{"formula": "scandium vanadium carbide (Sc₆V₇C₁₂)", "sg": "R3̄", "xc": "r²SCAN", "volume [Å³ per atom]": 10.6}
{"formula": "NbSb₂O₅Cl", "sg": "P1̄", "xc": "r²SCAN+D4", "net magnetic moment [μB per atom]": 0.00}
{"formula": "LaPrSn₆ intermetallic", "sg": "Fm3̄m", "xc": "r²SCAN", "shear modulus [GPa]": 27, "Young's modulus [GPa]": 71}
{"formula": "SrNd₃Al₂O₇N", "sg": "Amm2", "xc": "r²SCAN", "formation energy [eV per atom]": -3.23}
{"formula": "Zn₃Ge₅Re₄O₆N₁₀(010) slab", "sg": "Cm", "xc": "r²SCAN", "ionization potential [eV]": 5.36}
{"formula": "Ge5Se6", "sg": "C2/m", "xc": "r²SCAN+rVV10", "volume [Å³ per atom]": 22.3}
{"formula": "titanium vanadium carbide (TiV₂C₂)", "sg": "R3̄m", "xc": "LDA", "volume [Å³ per atom]": 10.1}
{"formula": "B3AsP2", "sg": "P3m1", "xc": "an optimally tuned hybrid (PBE-based, with a spin-orbit correction)", "calculated excess of the least direct gap over the band gap, by the optimally tuned hybrid [eV]": 1.70}
{"formula": "cerium titanium oxide (CeTi₂O₆)", "sg": "C2/m", "case": "element: O", "xc": "r²SCAN+U", "energy of a vacancy of O in a face [eV]": 2.76}
{"formula": "lithium magnesium oxide (Li₆MgO₄)", "sg": "Fd3̄m", "case": "(110)-oriented surface, another termination", "xc": "r²SCAN", "surface energy [J/m²]": 0.94}
{"formula": "TlSb₃(N₃)₁₂", "sg": "P1", "xc": "r²SCAN+rVV10", "calculated band gap [eV]": 1.01}
{"formula": "W₇HgTeSe", "sg": "P4/nmm", "xc": "r²SCAN+rVV10", "net magnetic moment [μB per atom]": 0.00}
{"formula": "hafnium platinum carbide (Hf₆Pt₈C₃)", "sg": "P3̄", "case": "(0001)-oriented surface", "xc": "r²SCAN", "work function [eV]": 4.72}
{"formula": "lanthanum cobalt germanide (LaCoGe₂)", "sg": "Cmcm", "case": "(130)-oriented surface", "xc": "r²SCAN", "work function [eV]": 4.10}
{"formula": "thulium copper tungsten oxide (TmCuW₂O₈)", "sg": "P2/c", "xc": "HSE", "density [g/cm³]": 8.27, "energy above competing phases [meV/atom]": 50}
{"formula": "Mg9Sb2AsN3", "sg": "Cmmm", "xc": "evGW0 from r²SCAN", "least direct gap by evGW0 [eV]": 2.07}